Calculated properties

Hf5Rh2In4 (space group Pbam), r2SCAN structure, axes c < a < b; LAK + Boltzmann transport with a constant mean free path (remark: not checked against measurements); transverse Lorentz-force magnetoresistance Δρ/ρ (mean over three axes, B × MFP = 100 T nm) 4.3 %; transverse Lorentz-force magnetoresistance Δρ/ρ (mean over three axes, B × MFP = 1000 T nm) 99 %; longitudinal orbital MR (three-axis average, field × mean free path = 100 T nm) 1.4 %; longitudinal orbital MR (three-axis average, field × mean free path = 1000 T nm) 17 %
LuNi₂B₂C (space group No. 139), r2SCAN-relaxed structure; r2SCAN + Boltzmann transport with a constant relaxation time (remark: this method missed its lab check on Hall coefficients for a constant mean free path); ordinary RH (B ∥ a, B → 0, 295 K) -1.44 ×10⁻¹⁰ m³/C; 295 K low-field ordinary Hall coefficient (B along c, electrons negative, holes positive) -1.57 ×10⁻¹⁰ m³/C; direction-averaged initial slope dρ_H/dB of the ordinary Hall resistivity at 295 K (negative if electron-like) -1.49 ×10⁻¹⁰ m³/C
Ir (space group No. 225), N-O pair (interstitial N and O off-centre on a vacant Ir site), periodic simulation cell of 108 sites; r2SCAN meta-GGA; N–O distance in the lowest-energy configuration found 2.36 angstrom
gaseous P(tBu)Cl2, name: (tert-butyl)dichlorophosphine; r2SCAN-D4//ωB97X-D3(BJ) (remark: this method's mean absolute error is over its lab check's limit); ionisation energy (vertical) 8.91 eV
ScGe (space group Cmcm), averaged over orientations, single crystal with fully diffuse surfaces; PBEsol + a Boltzmann size-effect model (remark: not checked against measurements; its bulk resistivity comes from a calculation that missed its lab check); resistivity of a 5 nm wide square wire at 295 K 97.1 μΩ cm; resistivity of a 10 nm wide square wire at 295 K 63.6 μΩ cm; resistivity of a 20 nm wide square wire at 295 K 47.0 μΩ cm; resistivity of a 50 nm wide square wire at 295 K 37.6 μΩ cm
InGaZnO₄ (amorphous, low density, 5.53 g/cm³), O atom (bonded to 3 In; 3.23 Å from the defect) at an O vacancy holding one H (charge +1; as H on metal; the missing O was bonded to 2 In and 1 Ga; nearest metals Ga at 2.0 Å, In at 2.1 Å, In at 2.7 Å, Ga at 3.0 Å and Zn at 3.3 Å); HSE06 on r2SCAN geometries (remark: such values missed their lab check; a learned potential made the glass); ¹⁷O C_Q 3.17 MHz
amorphous 1:3:2 indium-gallium-zinc oxide, O atom (bonded to 2 Ga and 2 Zn; 2.86 Å from the defect) at an O vacancy (charge 0; the missing O was bonded to 3 Ga; nearest metals Ga at 1.4 Å, Ga at 1.6 Å, Ga at 3.3 Å, Zn at 3.3 Å and Zn at 3.3 Å); HSE06 on r2SCAN geometries (remark: such values missed their lab check; a learned potential made the glass); ¹⁷O C_Q 3.05 MHz
non-crystalline In-Ga oxide of metal composition In:Ga = 3:1, In atom (bonded to 6 O; 2.76 Å from the defect) at an O vacancy holding two H (charge 0; as two H on metals; the missing O was bonded to 1 In and 2 Ga; nearest metals Ga at 1.9 Å, Ga at 2.0 Å, In at 2.3 Å, In at 3.2 Å and Ga at 3.2 Å); r2SCAN meta-GGA (remark: not checked against measurements; a learned potential made the glass; with the core hole its sign may differ); initial-state In 1s binding energy relative to the average for indium in the defect-free film 0.01 eV; initial-state indium 1s core-electron binding energy minus that of the same atom without the defect 0.04 eV
the gas-phase dissociative ionization e⁻ + AlCl3(OH2) → AlCl3 + H2O⁺ + 2 e⁻; ωB97M-V//ωB97X-D3(BJ) (remark: not checked against measurements); Eth (thermochemical, 0 K) 13.60 eV
LiPt₇ (space group No. 225), Fuchs–Sondheimer p = 0, no grain-boundary scattering, averaged over orientations; PBEsol + a Boltzmann size-effect model (remark: not checked against measurements; its bulk resistivity comes from a calculation that missed its lab check); resistivity of a 5 nm wide square wire at 295 K 19.9 μΩ cm; resistivity of a 10 nm wide square wire at 295 K 14.5 μΩ cm; resistivity of a 20 nm wide square wire at 295 K 11.8 μΩ cm; resistivity of a 50 nm wide square wire at 295 K 10.2 μΩ cm
atomic O on the hydroxylated monoclinic ZrO₂(1̄11) surface carrying 4.5 bridging OH groups per nm², 0.75/nm² coverage; r2SCAN+rVV10 (remark: a bond of the surface opens); shortest adsorbate–surface O–Zr distance 2.19 angstrom; shortest O–O adsorbate–surface bond 1.48 angstrom
I⁺ fragment ion production via e⁻ + SiF₂I → SiF₂ + I⁺ + 2e⁻ in the gas phase; r2SCAN-D4//ωB97X-D3(BJ) (remark: not checked against measurements); Eth (thermochemical, 0 K) 11.91 eV
N at the asymmetric 104° grain boundary (2 -3 5)/(-1 0 -1) in MnP-type NiSi, lowest-energy configuration from the search, coverage 3.16 nm⁻²; RPBE (remark: not checked against measurements; the solute changed the boundary's structure; a lower structure may exist; may depend on the cell's size); total segregation energy divided by the number of solute atoms (from the most stable site in bulk NiSi, negative if bound) -2.23 eV
ZnF* + H* → Zn* + HF* on the Mo(110) surface; RPBE//rev-vdW-DF2 (remark: probably too high; only an estimate, as no saddle converged); activation energy Ea (reference: reactants adsorbed separately) 1.22 eV
rhombohedral YOF (space group R-3m), H on F's site; r2SCAN meta-GGA (remark: may be far off, from a poor partition); hydrogen Bader net charge at a total defect charge of +2 0.57 e; hydrogen Bader net charge at a total defect charge of 0 -0.71 e; hydrogen Bader net charge at a total defect charge of -1 -0.85 e; hydrogen Bader net charge at a total defect charge of -2 -0.75 e
formation of neutral [Cu(C₃H₂O₄)(H₂O)₃] plus H₂O and H⁺ from the [Cu(C₃H₃O₄)(H₂O)₄]⁺ cation in water, ligand, in any protonation state: malonate; ωB97M-V/C-PCM//B3LYP-D4 with no outer waters and a literature proton hydration energy (remark: the same calculation in ωB97M-V/SMD missed its lab check); negative base-10 logarithm of the acid dissociation constant at 25 °C -3.0
amorphous hydrogenated silicon nitride (SiN:H) with 20 atomic percent hydrogen (simulation cell Si₄₄N₆₂H₂₆), reaction Si-N + NH3 → Si-NH2 + H-N of one molecule with one Si-N bond, lowest-lying among such bonds considered; r2SCAN+rVV10 (remark: this method missed its lab check on reaction energies; the glass is a bond-switching model; includes a lasting rearrangement of the glass); reaction energy relative to the gas-phase molecule and the pristine glass (negative = exothermic) -1.04 eV
Ru(0001) surface with a 1/4 ML p(2×2) oxygen adlayer in hcp hollow sites, C atom (bonded to O and Ru, and to 3 Ru of the surface; one of 3 alike) of intact adsorbed tricarbonyl(1,3-cyclohexadiene)ruthenium, adsorption density 0.99 nm⁻²; PBEsol ΔSCF on r2SCAN+rVV10 geometries (remark: its lab check passed, but had no case like this); C 1s BE (vs. EF, one-point calibration to experiment) 285.67 eV
monoclinic Hf₀.₅Zr₀.₅O₂ (P21/c), in-plane lattice fixed to the polar phase's (111) plane at -1% biaxial strain, most stable orientation of this phase, one Hf₁₆Zr₁₆O₆₄ special quasirandom structure; DFT (PBEsol) (remark: not checked against measurements; the monoclinic phase is strongly distorted); εr^S (static, mean) 22.9; out-of-plane static dielectric constant at constant strain, long axis about 55° and twofold axis about 55° off the film normal, the normal lying in its acute angle 21.5; average ion-clamped dielectric constant ε∞ 5.11; lowest eigenvalue of the clamped static dielectric tensor 16.5; second-largest principal static permittivity at constant strain 22.4; maximum principal static dielectric constant, strain-clamped 29.8
reaction Ru(CH3C(O)CC(CH3)O)* → Ru* + CH3C(O)CC(CH3)O* on Ru/Si-terminated CsCl-type RuSi(110); optB88-vdW//rev-vdW-DF2 (remark: the same calculation in rev-vdW-DF2 missed its lab check; the saddle has no imaginary mode on a rigid slab); Ea from the adsorbed reactant 0.36 eV
1.5×10²¹ cm⁻³ Te-doped Si₃Ge (P-4m2 host, Ge-site dopant fraction 12.5%), ordered alloy phase, periodic dopants in the neutral charge state, undoped r2SCAN lattice vectors, spin-orbit effects omitted; HSE06 on r2SCAN geometries (remark: not checked against measurements); shift of the lowest split CBM level upon doping -0.666 eV; unfolding weight of the lowest-energy CBM sublevel 78 %; change in energy on doping of the second-lowest level arising from the conduction band edge splitting 0.206 eV; Bloch spectral weight of the next-to-lowest level of the split CB edge 19 %
H-terminated Si(100)-(2×1), one H per surface dimer atom, MoO2Cl2 adsorbed on a full inhibitor layer of butylphosphonic acid (bound by BuPO3H2 + H* → PC4H10O3* + H2; 5.1 per nm²), cell footprint 1.18 nm²; optB88-vdW//r2SCAN+rVV10 (remark: not checked against measurements); adsorption energy of the intact molecule, negative when bound -0.45 eV
baddeleyite-type HfO₂, nearest-neighbor Nᵢ–Hᵢ pair, net magnetization 1 μB (q = +1), 0 μB (q = 0), metastable geometry for q = 0; r2SCAN + one-dimensional multiphonon theory with HSE06 coupling (remark: one charge is never the lowest (negative U); the host also self-traps holes; from an extrapolated curve; near or past the s-wave limit, so it only shows fast capture; depends on where the coupling is taken; such values missed their lab check badly, and real capture can be far faster); direct NMP hole capture cross section, 300 K, charge state 0 2.4e-14 cm²
TaB (space group Cmcm), averaged over orientations, single crystal with fully diffuse surfaces; PBEsol + a Boltzmann size-effect model (remark: not checked against measurements; its bulk resistivity comes from a calculation that missed its lab check); resistivity of a 5 nm wide square wire at 295 K 37.4 μΩ cm; resistivity of a 10 nm wide square wire at 295 K 23.1 μΩ cm; resistivity of a 20 nm wide square wire at 295 K 15.7 μΩ cm; resistivity of a 50 nm wide square wire at 295 K 11.3 μΩ cm